Simulation summary

compound, functional, remark, segregation energy referenced to the solute's lowest-energy site in bulk Ru (negative values favor segregation) [eV]
O diffusion along the (10-13)[1-210] symmetric tilt grain boundary in hcp Ru, PBEsol, the same calculation in r2SCAN missed its lab check, -1.16